Calculated properties

Y2Si2S7 (space group C2/m)
functional: LDA
hole mass (harmonic mean over directions): 0.661 m_e

21R-SiC, at 2 GPa
functional: GFN1-xTB (tight binding)
hole mass (harmonic mean over directions): 0.889 m_e
expt.: SiC (phase not stated) at ambient pressure: hole mass 1 m_e

Sb2STe2 (space group Cm)
functional: r2SCAN
hole mass (harmonic mean over directions): 0.365 m_e

ZrAlAgSe4 (space group I-4)
functional: SCAN+rVV10
hole mass (harmonic mean over directions): 1.260 m_e

C10H18Br2N4Te2Sn (space group P-1)
functional: HSE06+D3(BJ)
remark: doubtful
hole mass (harmonic mean over directions): 2.069 m_e

C28H26Si2 (space group P-1)
functional: GLLB-SC
remark: doubtful
hole mass (harmonic mean over directions): 3.449 m_e

NiO (space group R-3m), -0.75% uniaxial strain along [1-100]
functional: r2SCAN
remark: doubtful
hole mass (harmonic mean over directions): 1.107 m_e
expt.: unstrained NiO (rocksalt, Fm-3m): hole mass 6 m_e

ordered Ba1.5Sr0.5GeO3 (space group P-3m1), -1% biaxial strain in the (10-10) plane
functional: rSCAN
hole mass (harmonic mean over directions): 1.070 m_e

CdPb5Se3Te3 (space group P3m1)
functional: r2SCAN
hole mass (harmonic mean over directions): 0.217 m_e

Sn4Se3Te, sheet, on the lattice of Ge4Se3Te
functional: LDA
remark: doubtful: the gap is so narrow that the bands may be inverted
hole mass (harmonic mean over directions): 0.095 m_e

UY6O12 (space group R-3)
functional: PBEsol
remark: doubtful
hole mass (harmonic mean over directions): 2.260 m_e

NaAu3ZrTe4 (space group P-42m), -1.2% biaxial strain in the (100) plane
functional: LDA
hole mass (harmonic mean over directions): 0.576 m_e

In2CaSiO6 (space group Cc), at 4 GPa
functional: PBEsol
remark: doubtful
hole mass (harmonic mean over directions): 2.271 m_e

VMgSbO6 (space group Cm)
functional: PBEsol
remark: doubtful
hole mass (harmonic mean over directions): 5.387 m_e

TeAsI (space group P21/m), -1.2% biaxial strain in the (100) plane
functional: HLE16
remark: doubtful
hole mass (harmonic mean over directions): 1.301 m_e

Li3TaO4 (space group Pmn21), at 7.5 GPa
functional: GLLB-SC
remark: doubtful
hole mass (harmonic mean over directions): 2.502 m_e

HgK4P2 (space group R-3m), +1% biaxial strain in the (11-20) plane, other dimensions held
functional: LDA
remark: doubtful
hole mass (harmonic mean over directions): 2.186 m_e

CaSeO3 (space group P21/c), +1.5% biaxial strain in the (010) plane, other dimensions held
functional: r2SCAN
remark: doubtful
hole mass (harmonic mean over directions): 3.623 m_e

Sr3AsClBr2 (space group P4/mmm), +1% biaxial strain in the (001) plane
functional: LAK
hole mass (harmonic mean over directions): 0.457 m_e
energy relative to the unstrained cell: 1.637 meV/atom
mean in-plane stress, positive in tension: 0.879 GPa

AgMg2F5 (space group Cmcm)
functional: LDA
remark: doubtful
hole mass (harmonic mean over directions): 3.838 m_e

C10H4Br2N4S4 (space group P21/c)
functional: LDA
hole mass (harmonic mean over directions): 1.107 m_e

ScAuO2 (space group R-3m), on the lattice of AgScO2
functional: PBEsol
hole mass (harmonic mean over directions): 0.352 m_e
shear modulus (Hill average): 46.37 GPa
Young's modulus (Hill average): 126.0 GPa
elastic constant C11: 211.0 GPa
elastic constant C12: 77.87 GPa

Au2TlKI4 (space group I222), -3.6% biaxial strain in the (010) plane
functional: HSE06
remark: doubtful: two programs disagree under PBEsol
hole mass (harmonic mean over directions): 1.585 m_e

Sn3S5Te (space group P31m)
functional: SG4
remark: doubtful
hole mass (harmonic mean over directions): 0.989 m_e

TaYSr2O6 (space group P21/c)
functional: r2SCAN
remark: doubtful
hole mass (harmonic mean over directions): 3.522 m_e

InKSe2 (space group I-42d)
functional: r2SCAN
hole mass (harmonic mean over directions): 0.637 m_e

CdNiF6 (space group R-3), +2% uniaxial strain along [0001]
functional: r2SCAN
remark: doubtful
hole mass (harmonic mean over directions): 4.069 m_e

C5RuSe5 (space group C2/c)
functional: r²SCAN+rVV10
hole mass (harmonic mean over directions): 1.051 m_e

α-SrSiO3 (space group C2/c)
functional: PBEsol
remark: doubtful
hole mass (harmonic mean over directions): 3.854 m_e

ordered AlSe0.5S0.5 (space group P21/m)
functional: LDA
hole mass (harmonic mean over directions): 0.485 m_e

scheelite-type VLuO4, +0.75% shear strain between [001] and [100]
functional: PBEsol
hole mass (harmonic mean over directions): 1.998 m_e
energy relative to the unstrained cell: 0.119 meV/atom
shear stress: 0.445 GPa

NbK2FrO4 (space group I-42m)
functional: PBEsol
hole mass (harmonic mean over directions): 2.658 m_e
shear modulus (Hill average): 10.38 GPa
Young's modulus (Hill average): 28.11 GPa
elastic constant C11: 67.31 GPa
elastic constant C12: 18.48 GPa